When the (11-20) surface plane of ordered TiSe0.5S0.5 (space group P-6m2, hexagonal) (9.8 Å thick film) is calculated with PBEsol, the surface energy is 1.31 J/m^2.

When the W_Ti defect (next to 1 C and 5 N) in Ti5C2N3 (space group I4/mmm, tetragonal) (20% W doping) is calculated with LAK, the electronic density of states near the Fermi level (within about 0.4 eV) is 0.396 states/eV per atom.

When SiZrO4 (space group I-4m2, tetragonal) (ε_biaxial = -3.6%, strain plane (001) in the ordered-cell basis) is calculated with PBE0, the calculated largest gap near EF is 5.600 eV and the calculated HOMO-LUMO gap is 5.600 eV. When unstrained SiZrO4 (phase not stated) is measured, the band gap is 6.5 eV.

We ran PBEsol on a neutral Te vacancy (6-fold site) in a sheet of Bi2Te3 (35-atom cell) and found that its vertical distance between the top and bottom atoms is 7.501 Å, its mean outward NN displacement Δr around the defect is -0.135 Å and its max. displacement of host atoms is 0.146 Å.

We ran PBEsol on the (100) surface of Hf4CN2 (space group I-4m2) (4.5 Å film) and found that its mean nearest-neighbor separation is 2.211 Å, its z_max − z_min of the slab's atomic positions is 2.563 Å and its minimum interatomic distance is 2.151 Å.

When Ga2NP (space group P3m1, trigonal) is calculated with PBEsol+D3(BJ), the electronic density of states near the Fermi level (within about 0.4 eV) is 0.073 states/eV per atom.

We ran PW91 on the (110) surface of InGa2N3 (space group Cmc21) (9.9 Å film) and found that its E_vac − E_CBM is 4.45 eV.

We ran PBE on the (110) surface of LiCoO2 (space group P4/mmm) (4.2 Å film) and found that its work function is 4.82 eV. When LiCoO2 (R-3m) is measured, the work function is 4.36 eV (p-type).

We ran r²SCAN+D3(BJ)-ATM on In2GaN3 (space group Cm, monoclinic) and found that its θD^el is 443.8 K.

When MgZnGe4O10 (space group Amm2, orthorhombic) is calculated with PBE, the formation enthalpy is -1.66 eV per atom.

When the (001) surface plane of ordered Hf0.5Ti0.5O2 (space group P2/c, monoclinic) (10.2 Å thick film) is calculated with revPBE, the E_vac − E_CBM is 3.82 eV.

When ordered Si0.625Ge0.375 (space group P-43m, cubic) is calculated with PBEsol, the polycrystalline transverse sound velocity is 4.032 km s⁻¹ and the θD^el is 480.8 K.

We ran PBEsol on the (11-20) surface plane of Al2B3As5 (space group R3m, rhombohedral) (5.4 Å thick film) and found that its surface energy is 0.78 J/m^2.

When the (10-11) surface plane of Te-I (11.6 Å thick film) is calculated with HSE06, the work function is 5.35 eV. In the lab, Te (P3121) shows a work function of 4.7 eV (contact potential).

We ran revTPSS on chalcopyrite LiInSe2 (remark: doubtful: it includes the strain energy of another functional's geometry) and found that its formation enthalpy is -0.89 eV per atom.

We ran PBE+D3(BJ) on ordered Sb2Se1.5Te1.5 (space group Pmn21, orthorhombic) (remark: doubtful: the k-points may have missed a band edge, or a crossing of bands) and found that its calculated band gap is 0.34 eV. Measurements on Sb2Se1.5Te1.5 (alloy) find an optical gap of 0.09 eV (optical properties).

When the (100) surface plane of ordered Zr0.5Ti0.5Si (space group Pmn21, orthorhombic) (7.4 Å thick film) is calculated with PBEsol, the mean nearest-neighbor separation is 2.491 Å, the z_max − z_min of the slab's atomic positions is 5.714 Å and the minimum interatomic distance is 2.377 Å.

When the Li_Na defect in NaNbS2 (space group P63/mmc, hexagonal) (1 in every 8 substituted) is calculated with revPBE (remark: doubtful: it includes the strain energy of another functional's geometry), the substitutional energy is -0.19 eV.

When the La_Hf defect in HfSnS2Se2 (space group Pm, monoclinic) (1 in every 4 substituted) is calculated with revTPSS (remark: doubtful: it includes the strain energy of another functional's geometry), the substitutional energy is 0.20 eV.

We ran PW91 on the neutral V_Mo defect (next to 9 Al and 3 Cu) in TaMo2CuAl7 (space group Cm, monoclinic) (33-atom cell, chemical potentials of the pure elements) (remark: doubtful: it includes the strain energy of another functional's geometry) and found that its formation enthalpy is 0.63 eV.

We ran LDA on the (10-10) surface plane of wurtzite ZnO (5.6 Å thick film) and found that its calculated minimum direct band gap is 1.529 eV. As measured, bulk ZnO (adamantine, P63mc) has a band gap of 3.3 eV (300 K).

When TiGeO4 (space group Cmmm, orthorhombic) is calculated with PBEsol0, the calculated largest gap near EF is 3.514 eV and the calculated HOMO-LUMO gap is 3.514 eV.

When a neutral Ti-on-Hf antisite in Sr2HfTiO6 (space group I4/m) (40-atom cell) is calculated with PBE, the mean outward NN displacement Δr around the defect is -0.070 Å and the max. displacement of host atoms is 0.137 Å.

We ran HSE06 on cubic spinel Ge3N4 and found that its calculated band gap is 3.45 eV.

When GeSc2Te4 (space group I-4m2) is calculated with HSE06, the calculated band gap is 0.72 eV.

When the neutral Cu_Co defect in CoCuAl2 (space group P4/mmm, tetragonal) (periodic cell with 32 atoms) is calculated with LDA, the electronic density of states near the Fermi level (within about 0.4 eV) is 0.408 states/eV per atom and the maximum local spin moment is 0.004 μ_B.

We ran LDA on alpha-PbO (space group P4/nmm, tetragonal) and found that its directionally averaged hole effective mass (harmonic mean) is 3.177 m_e.

We ran SevenNet-l3i5+D3(BJ) (machine-learned potential) on the (001) surface of ZnP2O6 (space group C2/c) (9.5 Å film) and found that its surface energy is 1.15 J/m^2.

We ran PET-OMAD-S (machine-learned potential) on the (110) surface plane of Sc2ZnPb (space group P4/mmm, tetragonal) (7.4 Å thick film) and found that its surface energy is 0.93 J/m^2.

We ran PET-OMat-S (machine-learned potential) on Fe14CoPd (space group Pm-3m, cubic) and found that its volume per atom is 11.9 Å^3/atom.

We ran PBE on BaSrCu4O4 (space group I-4m2, tetragonal) and found that its formation enthalpy is -1.37 eV per atom.

We ran rSCAN on ordered Cs0.75K0.25F (space group Pm-3m, cubic) (remark: doubtful: it includes the strain energy of another functional's geometry) and found that its alloy formation enthalpy from the Fm-3m parent compounds CsF and KF is 42.74 meV atom⁻¹.